- Sc6Ru5 (space group Immm): isotropic Eliashberg theory in r2SCAN T_c from the isotropic Eliashberg equations using r2SCAN with any SOC correction applied 0.0 K
- (010)-oriented Cd3Zr2O7 surface (space group Cmc21): DFT (r2SCAN) surface energy σ 1.12 J/m2
- Hf3Zn3C (space group Fd-3m): DFT (r2SCAN) mass density 11.33 g cm⁻³, energy relative to competing phases -21 meV atom⁻¹, E_coh per atom 4.99 eV per atom, electronic DOS g(E_F) 0.58 per eV per atom
- BaTa4O6 (space group P4/mmm): r2SCANh mass density 11.17 g cm⁻³, energy relative to competing phases 15 meV atom⁻¹
- NaCl-type SrO: DFT (r2SCAN) calculated E_g 3.80 eV [experiment: band gap 5.7 eV]
- SrLaZnRuO6 (space group Pc): Boltzmann equation in r2SCAN relative coherence contribution to the lattice thermal conductivity at 300 K (BTE, r2SCAN) 15.74 %, mean relative phonon linewidth at 300 K (r2SCAN) 3.2 %
- (110)-oriented orthorhombic Bi2MoO6 surface: r2SCAN+rVV10 surface energy σ 0.83 J/m2
- Hf2NiGa3 (space group R-3m): DFT (PBEsol) calculated E_g 0.00 eV
- Zr3Te4S2 (space group C2/m), temperature: 300, mass of: S, mass: 127.6: Boltzmann equation in r2SCAN+rVV10, with S's mass set to 127.6 (remark: without scattering by electrons; metallic, and in good metals electrons carry most of the heat; the lattice part leaves out scattering by electrons, so may be too high) κ_L along b at 300 K (r2SCAN, phonon BTE, modified mass for one element) 7.75 W m-1 K-1, r²SCAN Boltzmann transport lattice thermal conductivity κ_lat along c at 300 K with an artificial mass for one element 0.94 W m-1 K-1
- ThAgSn2 (space group P4/mmm), (110) surface: DFT (r2SCAN) workfunction 4.04 eV
- MnNi6Zn (space group Fm-3m): DFT (r2SCAN) net magnetization 0.81 μB/atom
- YMg4Pd (space group Cmcm): DFT (r2SCAN) mass density 3.57 g cm⁻³, energy relative to competing phases 33 meV atom⁻¹, E_coh per atom 2.84 eV per atom, electronic DOS g(E_F) 0.54 per eV per atom
- Ba5In4Bi5 (space group P4nc): r2SCAN+rVV10 intermediate principal plasma energy normalized to the largest 0.97, solar absorptance of a flat surface 53 %, visible light transmittance of a film 10 nm thick 26 %, plasmonic FOM (−Re ε/Im ε) at 1550 nm 0.00, 1550 nm reflectivity 43 %, polarization contrast in reflectance at 1550 nm 3 points
- Ca2Zr3O8 (space group C2/m): hybrid DFT (HSE06) calculated minimum direct band gap 5.51 eV, calculated band gap including spin-orbit coupling 5.40 eV
- Ca2CdN2 (space group I4/mmm): r2SCAN+rVV10 B_0 86 GPa
- Ga4SnAs2Se (space group I-42m), temperature: 300, mass of: As, mass: 121.8: Boltzmann equation in r2SCAN+rVV10, with As's mass set to 121.8 off-diagonal share of the phonon thermal conductivity at 300 K from r2SCAN Boltzmann transport with one atomic species assigned a different mass 0.82 %, Γ_4ph/Γ_total of heat-carrying phonons at 300 K (r2SCAN, BTE, mass of one element changed) 10.2 %, phonon mean free path at 50% cumulative lattice thermal conductivity at 300 K (BTE, r2SCAN, one element's mass changed) 122.7 nm, a-axis lattice thermal conductivity κ_lat at 300 K with mass substitution on one element (r2SCAN, phonon BTE) 14.09 W m-1 K-1, κ_L along b at 300 K (r2SCAN, phonon BTE, modified mass for one element) 14.09 W m-1 K-1, r²SCAN Boltzmann transport lattice thermal conductivity κ_lat along c at 300 K with an artificial mass for one element 10.58 W m-1 K-1
- Cs2AgTaTe4 (space group Fddd): r2SCAN's bands fitted to HSE06's (with spin-orbit coupling) electronic band gap used (HSE06 hybrid functional, spin-orbit effects included) 2.08 eV
- In2S3 (space group R-3c): DFT (r2SCAN) BTE-calculated LTC along the a axis at 300 K using r2SCAN 3.49 W m-1 K-1, lattice thermal cond. κ_latt ∥ b (T = 300 K, r2SCAN, Boltzmann eq.) 3.49 W m-1 K-1, lattice contribution to the c-axis thermal conductivity at 300 K from Boltzmann transport theory at the r2SCAN level 4.44 W m-1 K-1, κ-weighted median phonon MFP (r2SCAN, BTE, 300 K) 58.3 nm, direction-averaged phonon thermal conductivity of the isotopically pure crystal at 300 K from the Boltzmann transport equation with r2SCAN 3.81 W m-1 K-1, four-phonon contribution to the total scattering rate of heat-carrying phonons at 300 K (BTE, r2SCAN) 7.7 %
- La2Ni4CuSb3 (space group P-4m2): r2SCAN, for the best-conducting or the mean polarisation (remark: above a zero of ε1 at 1.17 eV that is too damped to count) energy ħω_pl of the lowest plasma resonance (highest-conductivity or mean polarisation) 13.85 eV
- FeCo (space group Fd-3m): DFT (r2SCAN) r2SCAN full-QHA average linear CTE at 300 K 9.1 ×10⁻⁶ K⁻¹, proportion of the positive part of the thermal expansion coefficient α at 300 K cancelled by phonons with Grüneisen parameter γ < 0, from the r2SCAN functional 0.00 %
- BaNi8P4 (space group I4/m): linear response in r2SCAN r2SCAN e-ph coupling parameter λ (incl. SOC correction, if any) 0.37
- Ag2MoO4 (space group Fd-3m): DFT (r2SCAN) B_0 84 GPa
- Co20Al3B6 (space group Fm-3m): r2SCAN, at 300 K with vibrations r2SCAN volume at 300 K including vibrational effects 9.84 A^3/atom
- Zr4N5 (space group I4/m): DFT (r2SCAN) net magnetization 0.00 μB/atom
- Ta3N5 (space group Cmcm): Boltzmann equation in r2SCAN relative coherence contribution to the lattice thermal conductivity at 300 K (BTE, r2SCAN) 3.00 %, r2SCAN anisotropy ratio (max/min) of the lattice thermal conductivity κ_L at 300 K 1.5, lattice thermal conductivity along the least conductive direction at 300 K (r2SCAN) 11.01 W m-1 K-1, mean relative phonon linewidth at 300 K (r2SCAN) 1.9 %, directionally averaged lattice thermal conductivity κ_L at 300 K from the r2SCAN phonon BTE 13.74 W m-1 K-1
- MgGa2SiN4 (space group Pmn21): r2SCAN+rVV10 shear modulus of elasticity 112 GPa, tensile modulus 282 GPa
- Ga3Te (space group R-3m), wavelength: 633, thickness: 10: PBEsol, from the optical spectrum free-carrier plasma energy 7.51 eV
- (131)-oriented ordered ScIn1.5Al0.5 surface (space group Cmmm): DFT (r2SCAN) surface energy σ 0.97 J/m2
- Sr3Ga2P4 (space group C2/c): hybrid DFT (HSE06) calculated minimum direct band gap 1.87 eV
- CaTaN2 (space group R-3m), wavelength: 633, thickness: 10: PBEsol, from the optical spectrum free-carrier plasma energy 5.44 eV
- SiTeSe (space group P21/c): hybrid DFT (HSE06) calculated minimum direct band gap 2.52 eV
- PdSeO4 (space group C2/c): r2SCAN+U calculated minimum direct band gap 1.79 eV